Calculated properties

Crystal  Functional  Remark  Result
film of cubic ZrMo2(100) on sulvanite-type Cu3VSe4(100)  r2SCAN+rVV10  -  shortest interfacial contact distance 2.54 Å; interface dipole potential step ΔV -1.34 eV
fcc Ni(100)/orthorhombic Ca2Si(001)  r2SCAN+rVV10 with HSE06 band edges  this method failed a lab check: a barrier's change between two metals on one substrate  Schottky barrier height for electrons 0.485 eV; Schottky barrier height for holes 0.192 eV